First-principles data

We ran PET-OMat-S+D3(BJ) (machine-learned potential) on an isolated sheet of WSSe [P$\bar{3}$m1] (4L) and found that its cleavage energy is 0.55 J/m2.
When an isolated sheet of berndtite (SnS$_{2}$) [P$\bar{3}$m1] (5L) is calculated with PBE+D3(BJ), the cleavage energy is 0.33 J/m2.
When an isolated sheet of Sb$_{2}$Se$_{2}$Te [R$\bar{3}$m] (layer number N = 1) is calculated with r2SCAN+D4, the cleavage energy is 0.27 J/m2.
We ran PBEsol+D3(BJ) on a sheet of BiSbTe3 [R3m] (1 layer) (remark: doubtful: it includes the strain energy of another functional's geometry) and found that its cleavage energy is 0.72 J/m2.